Simulation summary

Formula	Space group	Theory	Formation energy [eV atom⁻¹]
Cu16Al16GeTe15S16	P1	B3LYP	-0.8
ReCo3Ni2	P-62m	DFT-r2SCAN	0.1
Ta3AlAg3LaO12	R-3c, #167	DFT-r2SCAN	-2.5
PdTc	P-6m2, #187	DFT-r2SCAN	0.1